Simulation summary

CoTi (#221) (P = 6 GPa) was studied in r2SCAN (remark: doubtful), where its mean Fermi velocity ⟨vF⟩ equals 3.101 10⁵ m/s.
ScAlAs2 (#123) was studied in r2SCAN, where its mean Fermi velocity ⟨vF⟩ equals 6.573 10⁵ m/s.
Within PBEsol, MnCoPdNi (#47) (biaxially strained by +0.5% in the (001) plane) (remark: doubtful) is found to have a mean Fermi velocity ⟨vF⟩ of 2.394 10⁵ m/s.
Within WC, L10 AuAg (#123) (remark: doubtful) is found to have a mean Fermi velocity ⟨vF⟩ of 11.98 10⁵ m/s.
Within LDA, Mg (Im-3m) (remark: doubtful) is found to have a mean Fermi velocity ⟨vF⟩ of 11.47 10⁵ m/s.
Within r2SCAN, AgNiPCl (#160) (using the AgNiPBr cell parameters) is found to have a mean Fermi velocity ⟨vF⟩ of 2.208 10⁵ m/s.
Within LDA, GaAl (#166) (biaxially strained by +3% in the (10-10) plane) (remark: doubtful) is found to have a mean Fermi velocity ⟨vF⟩ of 14.41 10⁵ m/s and a strain-induced change in total energy of 5.168 meV atom⁻¹.
MoZrN2 (P-6m2) (on the lattice of HfZrN2) was studied in r2SCAN+SOC (remark: doubtful), where its mean Fermi velocity ⟨vF⟩ equals 3.037 10⁵ m/s.
Within r2SCAN+rVV10, Eu2SSe (#166) is found to have a mean Fermi velocity ⟨vF⟩ of 1.498 10⁵ m/s and a largest on-site spin moment of 6.530 Bohr magnetons.
Ag2CuSn (#156) was studied in PBEsol (remark: doubtful), where its mean Fermi velocity ⟨vF⟩ equals 9.204 10⁵ m/s.
Bi3Ge (#8) was studied in AM05 (remark: doubtful), where its mean Fermi velocity ⟨vF⟩ equals 9.063 10⁵ m/s.
HfCrN2 (P-6m2) was studied in r2SCAN+rVV10, where its mean Fermi velocity ⟨vF⟩ equals 1.614 10⁵ m/s.
MoW2 (#69) was studied in PBEsol (remark: doubtful), where its mean Fermi velocity ⟨vF⟩ equals 7.861 10⁵ m/s and its orientation-averaged ρλ product equals 7.409 10⁻¹⁶ Ω m².
Within PBE, hcp Pd (biaxially strained by -1% in the (10-10) plane) (remark: doubtful) is found to have a mean Fermi velocity ⟨vF⟩ of 2.328 10⁵ m/s.
Within PBEsol, PtCoOSe (R3m) is found to have a mean Fermi velocity ⟨vF⟩ of 3.009 10⁵ m/s.
Within PBE, ZnGePSb (#25) (using the ZnSiPSb cell parameters) is found to have a mean Fermi velocity ⟨vF⟩ of 3.769 10⁵ m/s.